DFT results

crystal  space group  case  theory  remark  result
zinc silicate (Zn2SiO4)  I-42d  Ru at the Zn position, site fraction 1/16  hybrid DFT (HSE06)  -  a-axis lattice constant 7.076 angstrom; unit-cell edge length c 6.447 angstrom; mean dopant-site bond length (CN = 4) 2.072 angstrom; relative variation of the volume per atom 0.915 %
CoPt9Pd2  P4/mmm  Ni at the Co position, site fraction 1/4  DFT (r2SCAN)  not the ground state  a-axis lattice constant 3.903 angstrom; unit-cell edge length c 11.76 angstrom; mean dopant-site bond length (CN = 12) 2.729 angstrom; relative variation of the volume per atom -0.105 %
Y2Ir3GaSi4  P-4m2  -  DFT (r2SCAN)  -  a-axis lattice constant 4.083 angstrom; unit-cell edge length c 10.10 angstrom
In6AlP3As4  Cm  S at the As position (site 4 of 4), site fraction 1/12  DFT-PBEsol  -  a-axis lattice constant 6.670 angstrom; lattice parameter b 3.880 angstrom; unit-cell edge length c 22.68 angstrom; mean dopant-site bond length (CN = 6) 2.779 angstrom; relative variation of the volume per atom -0.386 %